crystal	symmetry	system	expt.	functional	result
NiCo2S4	I41/amd, tetragonal	Pb-for-Co substitution, 1 in 8	-	PBE	unit-cell parameter a 6.753 Å; unit cell dimension c 9.500 Å; average nearest-neighbor distance at the 6-coordinate dopant site 2.619 Å; lattice volume change on a per-atom basis 6.200 %
GaVTe4	P2/m	-	-	PBE+D3(BJ)	unit-cell parameter a 6.340 Å; unit-cell parameter b 3.351 Å; unit cell dimension c 7.270 Å
B2 YAu	-	-	a = 3.559 Å (CsCl type, 298 K)	PBEsol	unit-cell parameter a 3.551 Å
Be2TaVB2	P-6m2	-	-	PBEsol	unit-cell parameter a 3.211 Å; unit cell dimension c 6.160 Å
fcc In	-	-	In (face-centred tetragonal, I4/mmm): density = 7.31 g/cm³ (293 K)	PBE	unit-cell parameter a 4.801 Å; mass per unit volume 6.893 g/cm3; mean nearest-neighbour distance 3.395 Å; average distance d_avg from In to the 12 nearest atoms 3.395 Å
ordered In0.5Al0.5N	Cm, monoclinic	Si-for-Al substitution (site 2 of 3), 16.7% Si	-	r2SCAN	unit-cell parameter a 12.14 Å; unit-cell parameter b 3.283 Å; unit cell dimension c 7.990 Å; average nearest-neighbor distance at the 4-coordinate dopant site 1.803 Å; lattice volume change on a per-atom basis -0.264 %
PtNiSi2	Pmn21, orthorhombic	-	-	PBE	unit-cell parameter a 3.521 Å; unit-cell parameter b 5.402 Å; unit cell dimension c 5.837 Å; mass per unit volume 9.271 g/cm3; mean nearest-neighbour distance 2.367 Å; min. internuclear distance 2.362 Å
Ca2Cd6SiGe	P4mm, tetragonal	In-for-Cd substitution (next to 6 Cd, 1 Ge and 1 Si), 16.7% In	-	PBEsol	unit-cell parameter a 6.141 Å; unit cell dimension c 6.082 Å; average nearest-neighbor distance at the 8-coordinate dopant site 2.959 Å; lattice volume change on a per-atom basis 0.827 %
SnSSe	P1, triclinic	-	-	PBE+D3(BJ)	unit-cell parameter a 3.752 Å; unit-cell parameter b 6.492 Å; unit cell dimension c 12.39 Å
IrPtPd2Si4	Pm, monoclinic	Cd-for-Pd substitution (next to 2 Pd, 2 Pt and 6 Si), 12.5% Cd	-	r2SCAN	unit-cell parameter a 5.573 Å; unit-cell parameter b 3.551 Å; unit cell dimension c 6.055 Å; average nearest-neighbor distance at the 10-coordinate dopant site 2.762 Å; lattice volume change on a per-atom basis 1.819 %
In2GaAlAs4	Pmm2, orthorhombic	-	-	PBEsol	unit-cell parameter a 4.150 Å; unit-cell parameter b 8.308 Å; unit cell dimension c 5.886 Å; mass per unit volume 5.122 g/cm3; mean nearest-neighbour distance 2.511 Å; average distance d_avg from As to the 4 nearest atoms 2.547 Å
HfReSi	P-62m, hexagonal	Ga-for-Si substitution (9-fold site), 16.7% Ga	-	r2SCAN	unit-cell parameter a 6.967 Å; unit cell dimension c 3.371 Å; average nearest-neighbor distance at the 9-coordinate dopant site 2.707 Å; lattice volume change on a per-atom basis 0.766 %